Calculated properties

We ran r2SCAN shifted to the HSE06 gap on Tl2Rh2US6 (C2/m) and found that its calculated optical absorption onset relative to Eg is 0.10 eV, its direct absorption onset at α = 10 μm⁻¹ is 1.51 eV, its direct contribution to the absorption coefficient at 589 nm is 10 per μm and its ideal solar conversion efficiency of a 0.5 micron thick PV cell without phonon-assisted absorption is 30.5 %.